Calculated properties

[GGA-PBEsol] IrB(11-20) (P-6m2), slab thickness = 7.5 Å: vacuum work function = 5.45 eV
[OFR2] PtTe (R-3m), Pt-site Ta, substitution level 1/14: near-Fermi-level density of states (DOS, window half-width ≈ 0.4 eV) = 0.467 states/eV per atom
[GGA-PBEsol] CaCo2P2 (P3221), Co-site Rh (site 2 of 2), substitution level 1/12: calculated HOMO-LUMO energy gap ΔEHL = 0.044 eV
[PBEsol+D3] CsRb2Ag3Bi2 (R-3m): mh* (harmonic average over directions) = 0.509 m0